According to r2SCAN+rVV10, MoSeS in P6$_{3}$mc has an E$_{exfol}$ of 24.2 meV/Å^2, a per-atom exfoliation energy of 73 meV per atom, a vacuum potential jump across the isolated layer of 0.74 eV and a layer thickness d (between outermost atomic centres) of 3.21 Å.
According to r2SCAN with HSE06 band edges, substitutional nitrogen on the oxygen site in K2NiF4-type Ca$_{2}$SiO$_{4}$ (growth environment most conducive to this defect, lattice site 4c (0, 0.5, 0)) has a midgap formation energy of 1.18 eV.